DFT results

intermetallic VRhPtPd (No. 99) by PET-OMat-S (machine-learned potential) → elastic constant C44 91.50 GPa, highest zone-centre vibration of the computed cell 266.1 cm⁻¹, Poisson's ratio (Hill average) 0.326, longitudinal speed of sound in a polycrystal 4.850 km/s, transverse speed of sound in a polycrystal 2.463 km/s, elastic Debye temperature 336.9 K
Ba3CaTi4O10 (barium calcium titanium oxide) (No. 139), lattice fixed to that of Ba3EuTi4O10 by MACE-MPA-0 (machine-learned potential) → elastic constant C44 45.11 GPa, Poisson's ratio (Hill average) 0.307, longitudinal speed of sound in a polycrystal 5.934 km/s, transverse speed of sound in a polycrystal 3.134 km/s, elastic Debye temperature 425.2 K
ScSe4 (scandium selenide) (No. 124) by MACE-MPA-0 (machine-learned potential) → elastic constant C44 11.29 GPa, Poisson's ratio (Hill average) 0.284, longitudinal speed of sound in a polycrystal 3.333 km/s, transverse speed of sound in a polycrystal 1.831 km/s, elastic Debye temperature 204.8 K
AgSc2AsSe2 (I-4m2) by PET-OMat-S (machine-learned potential) → elastic constant C44 7.86 GPa, Poisson's ratio (Hill average) 0.438, longitudinal speed of sound in a polycrystal 3.671 km/s, transverse speed of sound in a polycrystal 1.217 km/s, elastic Debye temperature 135.3 K
MgSc2SiN4 (I-42m), on the lattice of MgGa2SiN4 by SevenNet-0 (machine-learned potential) → elastic constant C44 61.11 GPa, Poisson's ratio (Hill average) 0.442, longitudinal speed of sound in a polycrystal 8.447 km/s, transverse speed of sound in a polycrystal 2.734 km/s, elastic Debye temperature 413.8 K
GdKSe2 (gadolinium potassium selenide) (No. 166), lattice fixed to that of GdTlSe2 by MACE-MPA-0 (machine-learned potential) → elastic constant C44 18.10 GPa, Poisson's ratio (Hill average) 0.234, longitudinal speed of sound in a polycrystal 3.555 km/s, transverse speed of sound in a polycrystal 2.094 km/s, elastic Debye temperature 221.7 K
Sc3Ru4Zn (R-3m) by PET-OMat-S (machine-learned potential) → elastic constant C44 49.29 GPa, Poisson's ratio (Hill average) 0.337, longitudinal speed of sound in a polycrystal 5.221 km/s, transverse speed of sound in a polycrystal 2.589 km/s, elastic Debye temperature 344.7 K
Ca6IrO (calcium iridium oxide) (No. 162) by DFT-PBEsol → elastic constant C44 5.77 GPa, Poisson's ratio (Hill average) 0.341, longitudinal speed of sound in a polycrystal 3.415 km/s, transverse speed of sound in a polycrystal 1.676 km/s, elastic Debye temperature 178.8 K
WMo2Co (R-3m) by EAM (force field) (remark: doubtful: it relaxed to a cell whose proportions differ from the given one's by over 8%) → elastic constant C44 47.52 GPa, Poisson's ratio (Hill average) 0.344, longitudinal speed of sound in a polycrystal 4.139 km/s, transverse speed of sound in a polycrystal 2.021 km/s, elastic Debye temperature 269.0 K
LuCo2As2 (lutetium cobalt arsenide) (No. 139) by SevenNet-l3i5 (machine-learned potential) → elastic constant C44 21.92 GPa, Poisson's ratio (Hill average) 0.393, longitudinal speed of sound in a polycrystal 4.310 km/s, transverse speed of sound in a polycrystal 1.811 km/s, elastic Debye temperature 243.7 K
intermetallic Hf2Ni3CuAl2 (No. 156) by SevenNet-0 (machine-learned potential) → elastic constant C44 33.02 GPa, Poisson's ratio (Hill average) 0.389, longitudinal speed of sound in a polycrystal 4.692 km/s, transverse speed of sound in a polycrystal 2.002 km/s, elastic Debye temperature 274.9 K
intermetallic Ru4CuAl3 (No. 166) by SevenNet-l3i5 (machine-learned potential) → elastic constant C44 68.34 GPa, Poisson's ratio (Hill average) 0.351, longitudinal speed of sound in a polycrystal 5.978 km/s, transverse speed of sound in a polycrystal 2.860 km/s, elastic Debye temperature 402.4 K